| compound | symmetry | system | method | remark | shortest Br–Al separation, defect charge +2 [Å] | displacement of Br from the lattice site in charge state +2 [Å] | shortest Br–Al separation, defect charge 0 [Å] | displacement of Br from the lattice site in charge state 0 [Å] |
|---|---|---|---|---|---|---|---|---|
| InAl7N8 | Cm | Br on N's site, an ordered alloy, on the 2a site with 4 Al neighbours at a mean 1.94 Å | HSE | this charge state isn't settled | 2.42 | 0.13 | 2.40 | 0.12 |